First-principles data

We ran DFT (LDA) on monoclinic VSnS$_{4}$ (P2/c) (remark: doubtful: differences from other cells or methods may come from unequal k-meshes, smearings or other settings) and found that its spin polarization around the Fermi energy is 47.42 %.